Simulation summary

Task: estimate the GFN1-xTB (tight binding) result for wurtzite carborundum (initially wurtzite).
Answer: relative energy E_rel vs. the P63mc (form 1) polymorph 24.89 meV atom⁻¹

Q: What does Stillinger-Weber (force field) give for zinc-blende ZnS (F-43m)?
A: The relative energy E_rel vs. the P63mc (form 1) polymorph is -0.01 meV atom⁻¹.